Calculations on Be on In's site next to Mg on In's site in zinc-blende InP in F-43m (in its lowest form at each charge) with HSE (remark: the pair may not be bound) yield a thermodynamic transition level ε(0/-2) relative to the valence band maximum at a hydrostatic volumetric strain of -1.5% of 0.240 eV, a thermodynamic transition level ε(0/-2) relative to the valence band maximum at a hydrostatic volumetric strain of +1.5% of 0.349 eV, a charge transition level ε(0/-2) relative to the VBM at -2% biaxial strain in the (001) plane, most favorable defect orientation of 0.226 eV, a charge transition level ε(0/-2) relative to the VBM at +2% biaxial strain in the (001) plane, most favorable defect orientation of 0.263 eV, an ε(0/-2) − E_VBM for the lowest-energy orientation under [110] uniaxial stress at -1% strain of 0.252 eV and an ε(0/-2) − E_VBM for the lowest-energy orientation under [110] uniaxial stress at +1% strain of 0.287 eV.